Calculated properties

crystal; space group; functional; heat of formation [eV/atom]
Mg6GaBi; Amm2; DFT-r2SCAN; 0.0
orthorhombic Ba2 Cl3 H1; Ibam, no. 72; r2SCAN+rVV10; -2.4
tetragonal intermetallic La₂Pt₃Al₄Sn; P-4m2, no. 115; DFT-r2SCAN; -1.0
C9H11FN2O5; P21; r2SCAN+rVV10; -0.5